First-principles data

We ran r2SCAN+rVV10 on Be9Si3N10 [Pm, no. 6] (temperature: 300) and found that its lattice thermal conductivity along c at 300 K by the Boltzmann equation in r2SCAN is 15.30 W/(m K).
When Ba2SiAs4 [I-42d, no. 122] (temperature: 300) is calculated with r²SCAN, the lattice thermal conductivity along c at 300 K by the Boltzmann equation in r2SCAN is 1.11 W/(m K).
We ran r²SCAN on magnesium tin tungsten oxide (Mg4SnW2O12) [R-3, no. 148] (temperature: 300) and found that its lattice thermal conductivity along c at 300 K by the Boltzmann equation in r2SCAN is 7.23 W/(m K).
When ordered Mg0.75Cd0.25Sb2 [C222, no. 21] (temperature: 300) is calculated with r2SCAN+rVV10, the lattice thermal conductivity along c at 300 K by the Boltzmann equation in r2SCAN is 2.61 W/(m K).
When ordered CdSb0.5As0.5 [Pca21, no. 29] (temperature: 300) is calculated with r2SCAN+rVV10, the lattice thermal conductivity along c at 300 K by the Boltzmann equation in r2SCAN is 1.02 W/(m K).
When aluminium sulfide [Imm2, no. 44] (temperature: 300) is calculated with r²SCAN, the lattice thermal conductivity along c at 300 K by the Boltzmann equation in r2SCAN is 12.01 W/(m K).
When platinum selenide (PtSe) [P42/mmc, no. 131] (temperature: 300) is calculated with r²SCAN, the lattice thermal conductivity along c at 300 K by the Boltzmann equation in r2SCAN is 34.42 W/(m K).
We ran r2SCAN+rVV10 on Cs4GeSe4 [P-43n, no. 218] (temperature: 300) and found that its lattice thermal conductivity along c at 300 K by the Boltzmann equation in r2SCAN is 0.42 W/(m K).
When chalcopyrite-type zinc silicon phosphide (temperature: 300, grain: 20) is calculated with r²SCAN, the lattice thermal conductivity along c at 300 K by the Boltzmann equation in r2SCAN is 27.97 W/(m K).
When B6TeO12 [Pnnm, no. 58] (temperature: 300) is calculated with r²SCAN, the lattice thermal conductivity along c at 300 K by the Boltzmann equation in r2SCAN is 33.20 W/(m K).
We ran r2SCAN+rVV10 on spinel CdIn2Se4 [Fd-3m] (temperature: 300) and found that its lattice thermal conductivity along c at 300 K by the Boltzmann equation in r2SCAN is 2.84 W/(m K).
When bismuth indium selenide (BiInSe) [Pnma, no. 62] (temperature: 300) is calculated with r2SCAN+rVV10, the lattice thermal conductivity along c at 300 K by the Boltzmann equation in r2SCAN is 1.56 W/(m K).
We ran r²SCAN on Mg2NbO2F3 [Pmn21, no. 31] (temperature: 300) and found that its lattice thermal conductivity along c at 300 K by the Boltzmann equation in r2SCAN is 15.19 W/(m K).
We ran r²SCAN on Hf2Ti3GeO12 [P-1, no. 2] (temperature: 300) and found that its lattice thermal conductivity along c at 300 K by the Boltzmann equation in r2SCAN is 2.44 W/(m K).
We ran r²SCAN on magnesium arsenide (MgAs2) [I4122, no. 98] (temperature: 300) and found that its lattice thermal conductivity along c at 300 K by the Boltzmann equation in r2SCAN is 9.39 W/(m K).
We ran r²SCAN on palladium platinum selenide (PdPt3Se4) [P42/m, no. 84] (temperature: 300) and found that its lattice thermal conductivity along c at 300 K by the Boltzmann equation in r2SCAN is 11.90 W/(m K).